First-principles data

* substitutional Zr at a lattice site 2.3 Å below the stepped Ru(10-15) surface: BEEF-vdW on rescaled rev-vdW-DF2 geometries (remark: the same calculation in rev-vdW-DF2 missed its lab check on pure metals) substitution energy of Zr for Ru relative to bulk Zr and bulk Ru -0.89 eV, energy of the impurity at this site relative to the same kind of site 3.9 Å deep (negative means more stable here) -0.22 eV
* (100)-oriented Si₀.₅Ge₀.₅ with every surface dimer passivated as Si–OH and Ge–H, on alternate sides of the dimer row, etch step (*Ge)2(*GeH)Si(OH) + H2O(g) + H2O(g) → (*Ge)(*GeH)Si(OH)2 + *GeH + H2O(g) (H2O breaking the Si-Ge back bond, with a second H2O as the proton's relay), central Si with r(Si–O) = 1.66 Å and r(Si–Ge) = 2.39, 2.39, 2.46 Å before reaction, scissile bond 2.39 Å, A_cell = 1.22 nm²: HSE06-D3(BJ)//r²SCAN+rVV10 (remark: its k-points omit Γ, so the gap may be too wide; one random arrangement of the alloy) computed thin-slab energy gap before the reaction step, taking surface states into account 1.89 eV, vacuum-referenced highest occupied eigenvalue of the slab prior to the step -4.99 eV, vacuum-referenced lowest unoccupied eigenvalue of the slab prior to the step -3.10 eV, computed Eg of the thin slab at the TS, surface states included 1.72 eV, computed E_LUMO − E_HOMO of the reacted thin slab (surface states counted, any gas product removed) 2.03 eV, highest occupied orbital energy ε_HOMO of the slab relative to E_vac (post-step, any volatile product removed) -4.91 eV
* the reaction 19 Mo2N(s) + Mo(N(CH3)2)4(g) → 8 Mo2C(s) + 23 MoN(s) + 12 H2(g): RPBE//rev-vdW-DF2 (remark: this method missed its lab check, putting depositions too far uphill) electronic energy of reaction -2.46 eV, reaction free energy at 200 °C with each gas at 1 bar -9.83 eV, reaction free energy at 300 °C with each gas at 1 bar -10.81 eV, reaction free energy at 400 °C with each gas at 1 bar -11.79 eV
* MgZn3Se4 (P-43m), Ti on Mg's site, an ordered alloy: DD-RSH-CAM (remark: this method missed its lab check on levels) full width at half maximum of the emission band at 300 K for hole capture at charge 0 0.35 eV
* Si (silicon), complex formed by a Na interstitial defect and substitutional Pt, most stable configuration of each charge state: r²SCAN (remark: the spin is unsure) (+1/0) charge transition level above the VBM 0.36 eV, pressure coefficient of ε(+1/0) − EV -1 meV/GPa, pressure dependence of the (+1/0) level depth below EC, d(EC − ET)/dP -17 meV/GPa
* a-HfO₂/1L-WS₂ heterostructure, O atom (bonded to 3 Hf at 2.00 to 2.30 Å; 3.5 Å from the defect's centre; 6.7 Å into the amorphous HfO2 from the interface) at an O vacancy (charge +2; 6.2 Å into the amorphous HfO2 from the interface) in a stack: PBEsol ΔSCF on HSE06+D3(BJ) geometries (remark: atoms' shifts narrowly missed their lab check; one small model of the interface; includes a wider rearrangement of the stack) ΔBE(O 1s) vs. the interior mean of defect-free amorphous HfO₂ 0.34 eV, initial-state term of the O 1s XPS chemical shift, measured from the mean peak position within the amorphous HfO₂ layer of the model without the defect 0.36 eV, screening contribution to the O 1s binding-energy shift with respect to the average inside the a-HfO₂ without the defect -0.02 eV
* ZrSi₂ (zirconium disilicide) (Cmcm, No. 63), freestanding 4.71-nm-thick (010)-oriented thin film, slab of 31 atomic planes cleaved to leave Si 2.14 Å above the underlying Zr plane on each face, conduction along [001] at 300 K: RPBE on rescaled r²SCAN geometries (remark: not checked against measurements) width-normalized ballistic conductance at ΔEF = -0.2 eV 21.7 G₀/nm, width-normalized ballistic conductance at ΔEF = -0.1 eV 23.2 G₀/nm, width-normalized ballistic conductance at ΔEF = +0.1 eV 24.3 G₀/nm, width-normalized ballistic conductance at ΔEF = +0.2 eV 26.1 G₀/nm
* β-Si3N4 (P63/m), C on Si's site next to a vacancy of N, on the N site with 3 Si neighbours at a mean 1.74 Å, net spin 1 μB at charge -2 and 0 μB at charge -3, in a metastable form at charge -3: HISS + one-dimensional multiphonon theory with HSE06 coupling (remark: the same atoms are lower as another defect; the repulsion is overstated; such values missed their lab check badly, and real capture can be far faster) direct multiphonon electron capture cross-section at 300 K, charge state -2 5.2e-21 cm²
* amorphous In-Ga oxide (In:Ga = 1:2), Ga atom (bonded to 4 O at 1.87 to 1.92 Å), defect-free, quenched sample 3: r²SCAN (remark: such values missed their lab check; a learned potential made the glass) ⁷¹Ga QCC (C_Q) -12.8 MHz, asymmetry parameter of the nuclear quadrupole interaction 0.83
* third transition state in the aqueous oxidation of the Ge-Si bond of Ge(OH)F2-SiH3 (a cluster model of SiGe) by peracetic acid, 3 further explicit waters, etchant at 1 mol/L, multistep oxidation; at this point: 2 Ge-O bonds form, O-O breaks and H transfer: ωB97M-V/SMD//B3LYP-D4 Ge-Si WBO (bond to leaving group) 0.12, central Ge atomic charge (IAO) 1.06 e, partial charge on the leaving silicon from intrinsic atomic orbital analysis 0.95 e
* hydrogenated amorphous silicon carbide (SiC:H) with 42% H (modelled as Si40C44H60), reaction Si-CH3 + H2S → Si-SH + CH4 of one molecule with one Si-CH3 bond, at one 1.87 Å bond picked for a low transition state, with the attacked Si bonded to 1 H and 3 C, and the leaving C to 3 H and 1 Si at angles of 107°, 112° and 114° to the bond: r²SCAN+rVV10 (remark: not checked against measurements; the glass is a bond-switching model) encounter complex energy relative to the infinitely separated molecule and glass -0.06 eV
* Ti₅Si₃ (pentatitanium trisilicide) (P6₃/mcm, No. 193), B interstitial defect, preferred site, B with 6 Ti nearest neighbors, B₂H₆ as B source and H₂ as by-product: PBEsol on rescaled r²SCAN geometries (remark: not checked against measurements) solution energy without ZPE correction -1.06 eV, heat of solution with the ZPE correction calculated in r2SCAN -1.39 eV
* Si₂₈B₆P₄O₇₅ model of BPSG with three B and two P for every 14 Si, reaction Si-O + HCl → Si-Cl + H-O of one molecule with one Si-O bond, one bond selected for low ETS, r = 1.61 Å, CN(attacked Si) = 4 O, CN(leaving O) = 2 Si, θ(Si–O–Si) = 140°: r²SCAN+rVV10 (remark: the glass is a bond-switching model; the highest of 2 saddles; the attacked bond doesn't fully break) zero-point energy (ZPE) contribution to the transition state energy, referenced to the isolated molecule and the empty glass 0.12 eV
* fluorinated monoclinic HfO₂(-111) surface at a F coverage of 18.3 nm⁻², reaction Hf(OH)3* + F* → Hf vacancy + HfF(OH)3(g) at a top Hf atom (originally bonded to 6 F; already out on the surface, 6.3 Å from its lattice site), for a reconstructed variant of the surface, lateral cell area 1.31 nm²: ωB97M-V//r²SCAN+rVV10 (remark: not checked against measurements; includes a rearrangement of the surface; the surface has many rebuilt forms, and lower ones may exist; the surface is metastable, as it has a lower form) desorption energy (E_des) of the etch product 3.70 eV
* ligand dissociation Al(acac)(CH₃)₂* → Al(acac)(CH₃)* + CH₃* on the Rh(100) surface, acac: acetylacetonate: RPBE//rev-vdW-DF2 (remark: the reactant is unbound in this method, so this means little) barrier height from the adsorbed reactant to the transition state 0.35 eV
* an adlayer of acac on Al-terminated Ni2Al3(10-11), 1.21 nm² cell, acac: acetylacetonate: rev-vdW-DF2 surface work function at 3.3 adsorbates/nm² 2.73 eV, q_Bader per adsorbate (average, 3.3 nm⁻²) -2.18 e
* amorphous In-Ga oxide (In:Ga = 2:1), In atom (bonded to 6 O; 3.85 Å from the defect) at interstitial H (charge -1; as H on metal; nearest metals In at 1.8 Å, In at 1.9 Å, In at 2.9 Å, In at 3.0 Å and Ga at 3.7 Å): LAK on r²SCAN geometries (remark: such values missed their lab check, which had only other elements; a learned potential made the glass; usually not the lowest form at this charge) nuclear quadrupole interaction constant C_Q(¹¹⁵In) 188 MHz
* pristine molybdenum (110) substrate, surface Mo atom (bonded to 10 Mo, and to N and Mo of the adsorbate; 0.1 Å above the adsorbate-free surface's top heavy atom; one of 2 alike) beside intact adsorbed Mo(NtBu)2(NMe2)2, areal coverage of 0.65 per square nanometer: PBEsol ΔSCF on r²SCAN+rVV10 geometries (remark: its lab check passed, but had no case like this; at best metastable, as a reacted form is lower) Mo 3d5/2 binding energy (referenced to the Fermi level, calibrated to one measured line) 227.76 eV, Mo 3d5/2 core-level shift with respect to the substrate line -0.14 eV
* amorphous oxide with a metal composition of In:Ga:Zn = 1:3:6, Ga atom (neighbours O at 1.80, 1.80 and 1.80 Å; H at 1.68 Å; nearest metal Ga at 3.03 Å; 1.68 Å from the defect) at an O vacancy holding one H (charge +1; as H on metal; the missing O was bonded to 2 Ga and 1 Zn; nearest metals Ga at 1.8 Å, Ga at 1.8 Å, Zn at 2.6 Å, Zn at 3.2 Å and Ga at 3.4 Å): r²SCAN (remark: not checked against measurements; a learned potential made the glass; without the cell's charged background, about 0.2 eV higher per unit of positive charge; with the core hole its sign may differ) Ga 1s XPS binding energy shift (initial-state approximation) referenced to the mean of all Ga sites in the defect-free film 0.28 eV, initial-state chemical shift of the Ga 1s XPS binding energy from the same atom's defect-free value 0.75 eV
* GaP (gallium phosphide), complex formed by a vacancy on the Ga sublattice and a N-for-P substitution, charge -1, spin 1, about C3v symmetry, nucleus: P with 3 Ga at 2.34 to 2.36 Å, with the most spin, mean of 3 alike: DD-PBE0 on HSE06 geometries (remark: the isotropic part lacks core polarization) isotropic ³¹P hyperfine coupling constant 220 MHz, axial hyperfine parameter b of phosphorus-31 (with A∥ = a + 2b) 71.5 MHz
* amorphous In-Zn-O with In:Zn = 1:3, Zn atom (bonded to 3 O; to 4 O without the defect; 2.85 Å from the defect) at an O vacancy holding one H (charge +1; as H on metal; the missing O was bonded to 1 In and 3 Zn; nearest metals Zn at 2.0 Å, Zn at 2.1 Å, In at 2.4 Å, Zn at 2.8 Å and Zn at 3.4 Å): LAK on r²SCAN geometries (remark: such values missed their lab check; a learned potential made the glass) ⁶⁷Zn quadrupolar coupling constant C_Q 53.4 MHz
* amorphous In-Zn oxide (In:Zn = 2:1), In atom (bonded to 6 O; 3.80 Å from the defect) at interstitial H (charge -1; as H on metal; nearest metals Zn at 1.6 Å, Zn at 2.2 Å, Zn at 2.7 Å, In at 2.8 Å and Zn at 3.0 Å): LAK on r²SCAN geometries (remark: such values missed their lab check, which had only other elements; a learned potential made the glass; usually not the lowest form at this charge; includes a lasting rearrangement of the glass) nuclear quadrupole interaction constant C_Q(¹¹⁵In) 134 MHz
* reaction SiH₃CH₃* → SiH₂CH₃* + H* on Si-terminated NbSi₂(10-12) precovered with 7.8 CH₃ per nm², A = 1.53 nm²: rev-vdW-DF2 (remark: this method missed its lab check on clean surfaces' barriers; the surface itself rearranges; the layer rearranges into a higher form than its reference, and a lower one may exist; an adsorbed state may be short-lived; the barrier may be far too high, as the path may not begin at the reactant's lowest pose; may include a further rebuilding of the surface) transition-state energy relative to the separately adsorbed products 0.62 eV
* O-modified Ge(100) (0.8 O atoms/nm² added to the clean p(2×2) buckled-dimer surface), recoil ejection of O from the surface, T = 0 K, cell area A = 1.28 nm², outward recoil ⊥ surface, outermost O bound to 2 substrate Ge atoms: r²SCAN (remark: Bader's method divides the host's own bonds unreliably) average net atomic charge (Bader) per Ge atom bonded to it before the recoil is applied 0.67 e